When MoW<sub>3</sub> (space group P4/mmm, tetragonal) is calculated with r²SCAN, the resistivity from phonons at 300 K (in the basal plane) is 5.873 μΩ cm, the resistivity from phonons at 300 K (along c) is 5.899 μΩ cm, the electron-phonon coupling constant λ is 0.279 and the electrons' mean free path at 300 K is 16.67 nm.
We ran r²SCAN on TiNbAlC (space group P-3m1, trigonal) and found that its resistivity from phonons at 300 K (in the basal plane) is 14.26 μΩ cm, its resistivity from phonons at 300 K (along c) is 116.0 μΩ cm, its electron-phonon coupling constant λ is 0.198 and its electrons' mean free path at 300 K is 12.05 nm. In the lab, TiNbAlC (P63/mmc) shows a resistivity of 78 μΩ cm (300 K).